{"formula": "InRuS₄", "sg": "P2₁/c, #14", "xc": "LDA", "density of states N(E) averaged over approximately EF ± 0.4 eV [states/eV per atom]": 0.477}
{"formula": "ClMnO₃", "sg": "Cmc2₁, #36", "case": "at 6 GPa", "xc": "LDA", "calculated energy gap [eV]": 1.70}
{"formula": "HfMo5", "sg": "Cmmm", "xc": "HSE06", "Debye temperature from elastic wave velocities [K]": 419.8}
{"formula": "Cu₂GeO₄Pb", "sg": "I222, #23", "xc": "HSE06", "average volume per atom [A^3/atom]": 13.2}